Computed values

harmonic transition-state theory on RPBE//rev-vdW-DF2 gives the reaction Al(CH3CH(CH2)CH3)2(iPr-amd)* → Al(CH3CH(CH2)CH3)2* + iPr-amd* on Al-terminated θ-CuAl2(001) (iPr-amd: N,N'-diisopropylacetamidinate) a log10 kb (s⁻¹ per site, unit coverages) at 300 °C of 0.0 and a log10 of the reactive uptake coefficient per gas-surface collision at T = 300 °C of -22.2.
harmonic transition-state theory on RPBE//rev-vdW-DF2 predicts that the dissociation of adsorbed SiH3Cl into adsorbed SiH3 and adsorbed Cl on the Si-terminated (021) surface of C49-TiSi2 (indexed with a < c < b) (remark: further bonds break past the saddle) has a log10 kb (s⁻¹ per site, unit coverages) at 300 °C of 2.8 and a log10 of the reactive uptake coefficient per gas-surface collision at T = 300 °C of -7.3.